DFT results

* HfTaNbC₃ (Imm2), (010) surface plane, thickness t = 4.5 Å: PET-OMat-S (machine-learned potential) specific surface energy 1.6 J m-2
* titanium nitride, (001) surface plane, thickness t = 4.2 Å: RPBE (remark: doubtful: it includes the strain energy of another functional's geometry) specific surface energy 1.0 J m-2
* PtCu₂ (P2₁/m), (010) surface plane, thickness t = 5.4 Å: PET-OMAD-S (machine-learned potential) specific surface energy 2.1 J m-2
* O3-NaScO₂, (112̄0) surface plane, thickness t = 9.4 Å: PET-OMat-S (machine-learned potential) specific surface energy 1.4 J m-2
* Mg2Cl3Br (P-6m2), (11-20) surface, 6.5 Å film: PBE+D3(BJ) (remark: doubtful: it includes the strain energy of another functional's geometry) specific surface energy 0.2 J m-2
* dihafnium silicide (I4/mcm), (100) surface plane, thickness t = 9.7 Å: LDA specific surface energy 2.9 J m-2
* w-boron nitride (P6₃mc), (101̄0) surface plane, thickness t = 15.5 Å: PBEsol (remark: doubtful: it includes the strain energy of another functional's geometry) specific surface energy 2.6 J m-2
* yuanjiangite (AuSn), (101̄0) surface plane, thickness t = 15.3 Å: r²SCAN (remark: doubtful: it includes the strain energy of another functional's geometry) specific surface energy 0.6 J m-2
* MoB2 (P63/mmc), (10-10) surface, 5.0 Å film: PET-OMAD-S (machine-learned potential) specific surface energy 3.0 J m-2
* Na3AsS4 (I-43m), (001) surface, 17.5 Å film: PET-MAD-S 1.6 (machine-learned potential) specific surface energy 0.3 J m-2
* Fe2CoNi (P4/mmm), (110) surface, 8.1 Å film: PBEsol specific surface energy 2.2 J m-2
* ordered W₀.₇₅Mo₀.₂₅ (Immm), (010) surface plane, thickness t = 6.7 Å: PBEsol specific surface energy 3.5 J m-2
* CoFe (P6̄m2), (112̄0) surface plane, thickness t = 4.9 Å: EAM (force field) specific surface energy 2.0 J m-2
* galena (PbS) (Fm-3m), (001) surface, 14.9 Å film: WC (remark: doubtful: it includes the strain energy of another functional's geometry) specific surface energy 0.3 J m-2
* AgPb (Pm-3m), (110) surface, 10.3 Å film: PBE specific surface energy 0.4 J m-2
* Pb3Cd2SeTe4 (R-3m), (11-20) surface, 4.4 Å film: MACE-MPA-0 (machine-learned potential) specific surface energy 0.1 J m-2
* ordered CdS₀.₆Se₀.₄ (R3̄m), (112̄0) surface plane, thickness t = 5.9 Å: MACE-MPA-0 (machine-learned potential) specific surface energy 0.5 J m-2
* MoAg (P2₁/m), (010) surface plane, thickness t = 12.3 Å: r2SCAN+SOC (remark: doubtful: it includes the strain energy of another functional's geometry) specific surface energy 1.9 J m-2
* ordered PdGe₀.₅Si₀.₅ (P2₁), (001) surface plane, thickness t = 10.7 Å: PET-MAD-S 1.6 (machine-learned potential) (remark: doubtful: the cells may differ in a second way, such as a distortion that only some of them made, so their differences needn't come from the stated change) specific surface energy 0.6 J m-2
* InGaAlN₃ (Cm), (010) surface plane, thickness t = 4.9 Å: PBE (remark: doubtful: it includes the strain energy of another functional's geometry) specific surface energy 1.7 J m-2
* niobium, (110) surface plane, thickness t = 7.0 Å: PBE specific surface energy 2.1 J m-2 [observed: Nb (Im-3m): mean surface energy = 2.1 J/m² (high temperature, printed temperature unit doubtful)]
* Zr₂NbCN₂ (Imm2), (010) surface plane, thickness t = 4.5 Å: PET-MAD-S 1.6 (machine-learned potential) specific surface energy 1.6 J m-2
* TaW (Cmmm), (100) surface plane, thickness t = 11.1 Å: PBEsol (remark: doubtful: it includes the strain energy of another functional's geometry) specific surface energy 3.8 J m-2
* PdNiGe2 (P21/m), (010) surface, 5.3 Å film: PET-OMat-S (machine-learned potential) specific surface energy 1.1 J m-2
* SnSSe (I4₁md), (110) surface plane, thickness t = 7.9 Å: PET-OMat-S (machine-learned potential) specific surface energy 0.2 J m-2
* HfPdBi (I4mm), (110) surface plane, thickness t = 9.6 Å: rev-vdW-DF2 specific surface energy 1.2 J m-2
* sinoite (disilicon dinitride oxide), (010) surface plane, thickness t = 5.5 Å: vdW-DF-cx (remark: doubtful: it includes the strain energy of another functional's geometry) specific surface energy 2.4 J m-2
* WMo₂ (Fmmm), (010) surface plane, thickness t = 4.4 Å: PBE (remark: doubtful: it includes the strain energy of another functional's geometry) specific surface energy 2.9 J m-2
* Hf₂Ni₃Si₄ (Cmce), (110) surface plane, thickness t = 4.8 Å: PBEsol specific surface energy 2.2 J m-2
* GaAlNAs (P3m1), (112̄0) surface plane, thickness t = 7.0 Å: PBEsol specific surface energy 0.1 J m-2
* Sr₂TiSnO₆ (I4/m), (100) surface plane, thickness t = 11.2 Å: rev-vdW-DF2 (remark: doubtful: it includes the strain energy of another functional's geometry) specific surface energy 1.3 J m-2
* VTaC2 (P4/mmm), (110) surface, 6.5 Å film: PET-OMAD-S (machine-learned potential) specific surface energy 1.5 J m-2